{"formula": "Ti₂In", "sg": "No. 63", "xc": "HSE", "calculated band gap [eV]": 0.00}
{"formula": "LiNbSO₆", "sg": "No. 146", "xc": "GGA-PBEsol", "mean atomic volume [A^3/atom]": 9.5}
{"formula": "Mo₂MnS₂Se₄", "sg": "No. 156", "xc": "r²SCAN-L", "remark": "not the ground state", "mean density of states in a window of roughly ±0.2 eV centred on EF [states/eV per atom]": 0.307, "DOS spin polarization near EF [%]": -21.47, "maximum local spin moment [μ_B]": 2.912}
{"formula": "CsTlIn₂Cl₄", "sg": "No. 10", "xc": "BLYP", "remark": "doubtful", "hole effective mass (harmonic mean over directions) [m_0]": 1.644}
{"formula": "Pb2BiNbO6", "sg": "P4/mmm", "xc": "GGA-PBEsol", "formation energy per atom [eV atom⁻¹]": -1.48}
{"formula": "Mg₂Cd₂Zn₂Te₅S", "sg": "No. 5", "xc": "LDA", "hole effective mass (harmonic mean over directions) [m_0]": 0.236}
{"formula": "ordered Cd₀.₆Mg₀.₄Se₀.₂Te₀.₈", "sg": "No. 119", "case": "at 2 GPa", "xc": "r²SCAN", "mean atomic volume [A^3/atom]": 31.6}
{"formula": "ZnTiF₆", "sg": "No. 225", "xc": "GGA-PBEsol", "static dielectric constant ε0": 8.5}